Calculated properties

| crystal | symmetry | case | functional | remark | result |
|---|---|---|---|---|---|
| gaseous AlH(SH) | - | name: hydrido(sulfanyl)aluminium | binary-encounter-Bethe (BEB) theory on G0W0 levels//ωB97X-D3(BJ) | not checked against measurements | total electron-impact ionization cross section at 70 eV 8.30 Å²; total electron-impact ionization cross section at 100 eV 7.54 Å²; total electron-impact ionization cross section at 200 eV 5.43 Å²; total electron-impact ionization cross section at 500 eV 2.95 Å²; total electron-impact ionization cross section at 1000 eV 1.73 Å² |
| gaseous SeMe(OtBu) | - | name: (tert-butoxo)(methyl)selenium | CCSD(T)//ωB97X-D3(BJ) | not checked against measurements | vertical ionization energy 8.27 eV; adiabatic ionization energy 7.77 eV; adiabatic electron affinity 0.34 eV; anion vertical detachment energy 1.95 eV |
| the reaction Ni(CH2CHCH2)(Cp)* → Ni(cyclo[CCHCHCHCH])(CH2CHCH2)* + H* on Ni-terminated δ-Ni2Si(100) (axes b < a < c) precovered with 2.9 N(CH3)2 per nm² | - | 1.05 nm² cell | RPBE//rev-vdW-DF2 | the layer rearranges into a higher form than its reference, and a lower one may exist | energy of the transition state relative to the gas-phase reactant 1.94 eV |
| hexagonal AlN (aluminum nitride) | P63mc | H substituting for N at a mixed (a+c) threading dislocation, b = 1/3⟨11-23⟩, line direction [0001], slip plane (1-100), lowest-energy core found, one defect every 10.0 Å along the line | r2SCAN | - | distance from H to its nearest atom (in the bulk, charge +2) 2.02 Å; Löwdin charge of H (in the bulk, charge +2) -0.23 e |
| vacancy-compensated Be-doped Pca2₁ HfO2, Be on 3.12% of cation sites and vacancies on 1.56% of O sites | - | coherent with the (001) plane of the polar phase at +2% biaxial strain, in its own most stable orientation, one SQS supercell (Hf31BeO63) | HSE06 on r2SCAN+rVV10 geometries | not checked against measurements | highest filled level relative to the polar Pca21 film's (aligned at the anions) -0.16 eV; lowest empty level relative to the polar Pca21 film's (aligned at the anions) 0.01 eV |
| antiferrodistortive strontium titanium oxide | - | platinum-on-titanium substitution (PtTi), charge -1, spin 1/2, about C1 symmetry, nucleus: Pt with 6 O at 2.00 to 2.17 Å, part of the defect and with the most spin | PBEsol on HSE06 geometries | transition-metal guests' couplings missed their lab check; much of the isotropic part may be the PAW potential's error; some of the distortion may be the host's own; the orbital term is left out, and may be large | isotropic ¹⁹⁵Pt hyperfine coupling a 12.8 MHz |
| gas-phase dissociation WF6(thf)⁻ (in loosely held pieces) → WF5(thf) + F⁻ | - | thf: tetrahydrofuran | ωB97M-V//ωB97X-D3(BJ) | not checked against measurements | dissociation energy at 0 K 3.57 eV |
| SiH3N(CH3)2 adsorbed on Ru/Si-terminated CsCl-type RuSi(110) precovered with 4.1 N(CH3)2 per nm² | - | 0.97 nm² of surface per periodic cell | rev-vdW-DF2 | the surface itself rearranges; the layer rearranges into a higher form than its reference, and a lower one may exist; a pose with a barely broken bond is lower; an adsorbed state may be short-lived | net Bader charge on the adsorbate 0.05 e; work function change on adsorption 0.38 eV; highest harmonic wavenumber of the adsorbate 2997 cm-1 |
| Si4O5N2 in non-crystalline form | - | reaction Si-O + HBr → Si-Br + H-O of one molecule with one Si-O bond, one 1.64 Å bond screened for low saddle-point and product energies, nearest neighbours 3 O plus 1 N for the attacked Si and 2 Si for the leaving O, whose bond angle is 94° | rev-vdW-DF2 on r2SCAN+rVV10 geometries | not checked against measurements; a learned potential made the glass | energy of the molecule beside the bond before it reacts (relative to the free gas and the empty glass) -0.39 eV |
| Si-Si back-bond oxidation of corner SiF-Si on an H-saturated Si10 cluster mimicking a (111) silicon face, by ClO⁻ anions in water | - | with 3 extra water molecules treated explicitly, 1 mol L⁻¹ etchant, oxidation via a multistep mechanism | r2SCAN-D4/SMD//B3LYP-D4 | this method missed its lab check; the change with temperature is unreliable; the vibrations don't confirm a saddle; only the oxidant's O transfer was searched, and its Cl transfer may be much faster | log10 of the Eyring rate per bond in s⁻¹ (80 °C, 1 mol/L of etchant) 4.9 |
| hydroxylated α-cristobalite SiO2(101) (single silanols, 4.9 OH/nm²) | - | reaction Ge-O-H* + SiCl4 → Ge-O-SiCl3* + HCl (next cycle's ligand exchange; following O-H* + GeCl4 → O-GeCl3* + HCl and then O-GeCl3* + H2O → O-GeCl2(OH)* + HCl and then O-GeCl2(OH)* + H2O → O-GeCl(OH)2* + HCl and then O-GeCl(OH)2* + H2O → O-Ge(OH)3* + HCl; the grafted Ge is bonded to one O of the surface), calculated in a cell of 1.63 square nanometers | r2SCAN+rVV10 | - | calculated gap of the thin slab with its surface states (before the step) 6.47 eV; calculated gap of the thin slab with its surface states (after the step, with any gaseous product gone) 6.21 eV |
| In vacancy near the In-terminated InP(001)/Al2O3 interface | - | IF 1, upper cation-terminated (001) InP face against Al2O3, depth 1.2 Å in InP, NN: 2 O, 2 P | r2SCAN | one site in one model; includes a wider rearrangement of the stack; not converged with the cell's size; the same calculation in HSE06 missed its lab check | transition level above valence band of InP (+1/-1) 0.82 eV |
| bare NiSi(010), in the setting Pnma, whose b is the shortest axis | - | C atom (bonded to H, 2 C and Zr; one of 5 alike) of intact adsorbed ZrCp(NMe2)3, coverage 0.44 per nm² | r2SCAN ΔSCF on r2SCAN+rVV10 geometries | its lab check passed, but had no case like this; the thin slab distorts; the surface is metastable, as it has a lower form; partly dissociated, with a bond stretched by over 18%; a charge-transfer final state, so the main line may lie higher | core-level C 1s binding energy (from the Fermi level, calibrated to one measured line) 284.85 eV |
| adsorbate-free Pd(111) | - | C atom (bonded to O and 2 C, and to Pd of the surface; C-O 1.34 Å, C-C 1.43 to 1.49 Å, C-surface Pd 2.23 Å) of intact adsorbed acetylacetone (enol), adsorption density 0.95 nm⁻² | r2SCAN ΔSCF on r2SCAN+rVV10 geometries | not checked against measurements | core-level C 1s binding-energy shift (relative to C bonded to O and 2 C in gaseous Hacac, 1.31, 1.38 and 1.49 Å from its heavy neighbours, after adding the adsorbate-free surface's work function) -1.77 eV; initial-state part of the C 1s shift (relative to C bonded to O and 2 C in gaseous Hacac, 1.31, 1.38 and 1.49 Å from its heavy neighbours, after adding the adsorbate-free surface's work function) 1.46 eV; final-state (screening) part of the C 1s shift (relative to C bonded to O and 2 C in gaseous Hacac, 1.31, 1.38 and 1.49 Å from its heavy neighbours, after adding the adsorbate-free surface's work function) -3.23 eV |
| ZnO(10-10) (wurtzite, clean surface) | - | C atom (in C6H18N3Zr; bonded to 3 H and N; one of 6 alike) of the adsorbed product of the step Zr(NMe2)4 → Zr(NMe2)3* + NMe2*, adsorption density 0.75 nm⁻² | PBEsol ΔSCF on r2SCAN+rVV10 geometries | not checked against measurements; the product may have lower forms | core-level C 1s binding-energy shift (relative to C bonded to 3 H and N in gaseous Zr(NMe2)4, a mean over 8 such atoms) 0.32 eV |
| HBr/GeO2(110) (rutile, 8.4 molecules nm⁻² adsorbed on the clean surface) | - | simulation cell with a 1.07 nm² cross-section parallel to the surface | r2SCAN+rVV10 | a rebuilt layer, which a real surface needn't reach; sensitive to the slab's thickness | mean Bader charge before the modification (surface O bonded to 1 H of the added atoms) -1.26 e; mean Bader charge after the modification (surface O bonded to 1 H of the added atoms) -1.26 e; mean length of the intact back bonds to Ge before the modification (surface O bonded to 1 H of the added atoms) 1.883 Å; mean length of the intact back bonds to Ge after the modification (surface O bonded to 1 H of the added atoms) 1.942 Å |